A (011)-oriented surface of calcium-ferrite-type CaGa₂O₄ was studied in r2SCAN+rVV10, where its E_surf equals 1.76 J/m².